Sn3Se4Te2 (P-3m1, no. 164) was studied in DFT (PBEsol), where its computed band gap equals 0.0 eV.